ωB97M-V//ωB97X-D3(BJ) gives the gas-phase dissociation SnMeI⁻ → SnMe + I⁻ (remark: not checked against measurements) a ΔE_diss(0 K) of 1.17 eV.